Simulation summary

Zn3AuSc (#44) was studied in r²SCAN, where its ε_2 at 0.5 eV excluding the intraband (Drude) term equals 24, its ε_2 at 0.75 eV excluding the intraband (Drude) term equals 34, its ε_2 at 1 eV excluding the intraband (Drude) term equals 39, its ε_2 at 1.25 eV excluding the intraband (Drude) term equals 28, its ε_2 at 1.5 eV excluding the intraband (Drude) term equals 23 and its ε_2 at 2 eV excluding the intraband (Drude) term equals 19.

Within r²SCAN, CuRh2Mg6 (#164) is found to have an ε_2 at 0.5 eV excluding the intraband (Drude) term of 84, an ε_2 at 0.75 eV excluding the intraband (Drude) term of 40, an ε_2 at 1 eV excluding the intraband (Drude) term of 23, an ε_2 at 1.25 eV excluding the intraband (Drude) term of 13, an ε_2 at 1.5 eV excluding the intraband (Drude) term of 11 and an ε_2 at 2 eV excluding the intraband (Drude) term of 12.

Within r²SCAN, IrMn3 (#123) is found to have an ε_2 at 3 eV excluding the intraband (Drude) term of 19 and an ε_2 at 5 eV excluding the intraband (Drude) term of 11.

Ru2SiB2 (#139) was studied in r²SCAN, where its ε_2 at 3 eV excluding the intraband (Drude) term equals 17 and its ε_2 at 5 eV excluding the intraband (Drude) term equals 14.

ZnPdSc (#107) was studied in r²SCAN, where its ε_2 at 3 eV excluding the intraband (Drude) term equals 11 and its ε_2 at 5 eV excluding the intraband (Drude) term equals 9.8.

Within r²SCAN, AuCuCaSi2 (#119) is found to have an ε_2 at 3 eV excluding the intraband (Drude) term of 14 and an ε_2 at 5 eV excluding the intraband (Drude) term of 6.2.

Within r²SCAN, Al2Zn6Mg (#71) is found to have an ε_2 at 0.5 eV excluding the intraband (Drude) term of 107, an ε_2 at 0.75 eV excluding the intraband (Drude) term of 71, an ε_2 at 1 eV excluding the intraband (Drude) term of 76, an ε_2 at 1.25 eV excluding the intraband (Drude) term of 77, an ε_2 at 1.5 eV excluding the intraband (Drude) term of 60 and an ε_2 at 2 eV excluding the intraband (Drude) term of 29.

BiPd2 (#63) was studied in r²SCAN, where its ε_2 at 3 eV excluding the intraband (Drude) term equals 12 and its ε_2 at 5 eV excluding the intraband (Drude) term equals 7.2.